Computed values

hexagonal CrRh2 in P6_3/mmc, No. 194 | r2SCAN | formation energy: -0.02 eV/atom
In4AlSb5 in I-4m2, (100) surface, 6.9 Å film | PBEsol | surface energy: 0.49 J/m2